Computed values

Calculations on Th3Pt4 (R-3) with DFT (r2SCAN) yield a formation energy of -1.3 eV/atom.
Calculations on Ba2ScPaO6 (I4/m) with DFT (r2SCAN) yield a formation energy of -3.6 eV/atom.